Computed values

Within DFT (r2SCAN), the (103) surface of BeCdSn2As4 (space group I-4) is found to have a specific surface energy of 0.7 J/m².
Within DFT (r2SCAN), SrCaCoN₂ (space group #12) is found to have a density of 4.32 g/cm3, an energy relative to competing phases of 69 meV/atom and a cohesive energy of 4.32 eV/atom.
wurtzite-derived zinc antimony nitride (space group #36) was studied in DFT (r2SCAN), where its density equals 6.32 g/cm3, its energy relative to competing phases equals 64 meV/atom and its cohesive energy equals 3.29 eV/atom.
Within DFT (r2SCAN), Ca₅Al₉ (space group #166) is found to have a calculated bandgap of 0.0 eV.
X2-lutetium orthosilicate (temperature: 300, mass of: Lu, mass: 45.0) was studied in Boltzmann equation in r2SCAN, with Lu's mass set to 45, where its share of κ_lat due to interband phonon tunnelling at 300 K (r2SCAN, Boltzmann equation, mass substitution on one element) equals 15.40 %, its 4-phonon to total scattering rate ratio τ_4ph⁻¹/τ_tot⁻¹ for heat-carrying modes with one element's mass rescaled (phonon BTE, r2SCAN, 300 K) equals 9.1 %, its phonon mean free path at 50% cumulative lattice thermal conductivity at 300 K (BTE, r2SCAN, one element's mass changed) equals 21.4 nm, its BTE-calculated LTC along the a axis at 300 K using r2SCAN with one element assigned a different mass equals 4.53 W/mK, its b-axis lattice thermal conductivity at 300 K (BTE, r2SCAN) with the atomic mass of one element changed equals 4.83 W/mK and its phonon thermal conductivity in the c direction at 300 K from the BTE with r2SCAN force constants and one element assigned a different mass equals 4.32 W/mK.
Within r2SCAN+rVV10, a SrPdSnSb(131) slab (space group #63) is found to have a vacuum work function of 3.9 eV.
Sc₂Pt₃Si₂ (space group #55) was studied in r2SCAN, from the optical spectrum, where its free-carrier plasma energy equals 1.92 eV.
Within r2SCAN+rVV10, Bi₅Ir₂O₁₂ (space group #12) (remark: the magnetic order is undecided) is found to have a largest site-resolved magnetic moment of 0.24 μ_B, a Js of 0.00 T, an abs(P(EF)) of 0.00 % and an E(lowest non-FM order) − E(FM) of -6 meV per magnetic atom.
AgGaTeSe (space group #24) was studied in DFT (r2SCAN), where its compression modulus equals 50 GPa.
an Y₂HgO₄(111) slab (space group #227) was studied in DFT (r2SCAN), where its specific surface energy equals 1.0 J/m².
Within DFT (r2SCAN), the (11-20) surface of ZnAlPS (space group R3m) is found to have a VBM depth below vacuum of 6.1 eV.
KSrNb2O6F (space group Immm) was studied in hybrid DFT (HSE06), where its HSE06 BTE lattice thermal conductivity κL in the best-conducting direction at 300 K equals 3.93 W/mK.
CsAsOF4 (space group P21/c) was studied in G0W0 from r2SCAN, where its offset of the lowest direct bandgap above the fundamental bandgap in one-shot GW before excitonic corrections equals 0.02 eV.
Within DFT (r2SCAN), Ta₃GaN (space group #221) is found to have a V/N of 15 Å³ per atom.
Within hybrid DFT (HSE06), PtSeS (space group #156) is found to have a calculated direct band gap of 1.23 eV.
Within r2SCAN+rVV10, the (010) surface of Sn₂P₂Se₆ (tin hexaselenohypodiphosphate) (space group #7) is found to have a specific surface energy of 0.2 J/m².
MgZn4Se5 (space group I-4) (temperature: 900, bands: hse06, carriers: electrons, doping: 19) was studied in strained cells' stresses (r2SCAN+rVV10), where its input longitudinal modulus for the AMSET calculation equals 99 GPa.
Within the Boltzmann equation for a metal (on r2SCAN's electron-phonon coupling, with PBEsol's spin-orbit correction), Ta2W5 (space group R-3m) is found to have a conduction-electron mean free path at 300 K calculated with r2SCAN plus any correction for spin-orbit interaction of 26.1 nm, a phonon-limited electrical resistivity at 300 K of 4.99 μΩ cm, a r2SCAN resistivity of a square wire of width 8 nm at 300 K, including any spin-orbit correction of 17.7 μΩ cm, a Drude relaxation time at 300 K (r2SCAN, with any spin-orbit correction) of 28.9 fs, a resistivity anisotropy ρ_max/ρ_min (r2SCAN, with any spin-orbit correction) of 1.22 and a r2SCAN electron-phonon resistivity at 300 K in the lowest-resistivity direction, including any SOC correction of 4.69 μΩ cm.
a SrCuScTe₃(101) slab (space group #62) was studied in DFT (r2SCAN), where its specific surface energy equals 0.4 J/m².
a Ga₃AsTeSe₂(010) slab (space group #8) was studied in r2SCAN+rVV10, where its VBM depth below vacuum equals 5.4 eV.
Sc5MgGa3 (space group P63/mcm) was studied in DFT (r2SCAN), where its calculated bandgap equals 0.0 eV.
a Tb₃Ga₈(11-2) slab (space group #12) was studied in DFT (r2SCAN), where its specific surface energy equals 1.0 J/m².
BaCu₂Ge (space group #166) (spin-orbit: if heavy) was studied in DFT (r2SCAN), where its phonon-limited resistivity along the most conductive direction at 300 K equals 26.34 μΩ cm, its ρ_max/ρ_min over crystal directions equals 4.17, its r2SCAN Ziman electron-phonon resistivity at 77 K, SOC-corrected where applicable equals 7.93 μΩ cm, its d ln ρe-ph/dT at T = 300 K (r2SCAN, SOC-corrected where applicable) equals 0.341 % per K, its Drude relaxation time at 300 K (r2SCAN, with any spin-orbit correction) equals 6.9 fs and its r2SCAN plasma energy including any spin-orbit correction equals 4.50 eV.
MgGa₂SiN₄ (space group #31) (temperature: 300, grain: 20) was studied in DFT (r2SCAN), where its max. principal κL (300 K, BTE, r2SCAN) equals 78.96 W/mK, its κL (avg., isotopically pure, 300 K, r2SCAN-BTE) equals 77.83 W/mK, its four-phonon contribution to the total scattering rate of heat-carrying phonons at 300 K (BTE, r2SCAN) equals 1.9 %, its thermal-conductivity-weighted median phonon mean free path at 300 K from r2SCAN BTE calculations equals 431.9 nm, its κ_lat along the a axis at 300 K from the phonon Boltzmann equation in r2SCAN equals 78.96 W/mK and its BTE-calculated b-direction phonon thermal conductivity κph at 300 K in r2SCAN equals 69.15 W/mK.